PtSb2Sr4(100) surface (I-42d, No. 122) by DFT (r2SCAN) (remark: may be polar) -> γ_surf 0.8 J/m^2
La6Ni6P17 (I-43m), (110) surface, no spin by DFT (r2SCAN) -> γ_surf 1.2 J/m^2
AuBS2(114) surface (I-42d, No. 122) by DFT (r2SCAN) (remark: perhaps lowered by a distortion) -> γ_surf 0.2 J/m^2
HMoV2(103) surface (I-4m2, No. 119), another cut by DFT (r2SCAN) -> γ_surf 2.4 J/m^2
A15 SiW3(110) surface by DFT (r2SCAN) -> γ_surf 2.7 J/m^2
CRu3Th(211) surface (Pm-3m, No. 221) by r2SCAN+rVV10 -> γ_surf 2.7 J/m^2
LiMoN2(10-14) surface (P63/mmc, No. 194) by DFT (r2SCAN) -> γ_surf 1.1 J/m^2
Ta5GaSn2 (I4/mcm), (111) surface by DFT (r2SCAN) (remark: perhaps lowered by a distortion) -> γ_surf 2.0 J/m^2
La5AuTe4 (I4/mmm), (112) surface by DFT (r2SCAN) -> γ_surf 0.6 J/m^2
AlCsO2(010) surface (Cmce, No. 64) by DFT (r2SCAN) -> γ_surf 0.1 J/m^2
AlCa2GaO5(411) surface (Ima2, No. 46) by DFT (r2SCAN) (remark: may be polar) -> γ_surf 1.5 J/m^2
CuIrTe2(10-12) surface (P-3m1, No. 164) by DFT-PBEsol -> γ_surf 0.6 J/m^2
Li3PS4 (Pmn21), (230) surface by r2SCAN+rVV10 -> γ_surf 0.4 J/m^2
LaFeGe2O7 (P21/c), (100) surface by r2SCAN+U -> γ_surf 0.9 J/m^2
BaO3Sb(111) surface (Fm-3m, No. 225) by DFT (r2SCAN) -> γ_surf 0.3 J/m^2
C5Ti8(01-12) surface (R-3m, No. 166) by DFT (r2SCAN) -> γ_surf 2.1 J/m^2
LuScH2O2 (P-4m2), (100) surface by DFT (r2SCAN) -> γ_surf 1.0 J/m^2
Bi2MnTiO6 (R3), (10-14) surface by DFT (r2SCAN) -> γ_surf 0.9 J/m^2
cubic antiperovskite OSiSr3(211) surface (Pm-3m, No. 221) by r2SCAN+rVV10 -> γ_surf 0.9 J/m^2
Br2Cs2F2Sn(010) surface (Pnma, No. 62) by DFT (r2SCAN) -> γ_surf 0.1 J/m^2
Tm5Pb3Ge (C2/m), (31-1) surface by DFT (r2SCAN) -> γ_surf 1.1 J/m^2
B3Ru(10-10) surface (P-6m2, No. 187) by DFT (r2SCAN) -> γ_surf 2.2 J/m^2
Ga2I3Tl(11-1) surface (P21/m, No. 11) by r2SCAN+rVV10 (remark: perhaps lowered by a distortion) -> γ_surf 0.2 J/m^2
PbFCl-type ClOTb(001) surface by DFT (r2SCAN) -> γ_surf 0.2 J/m^2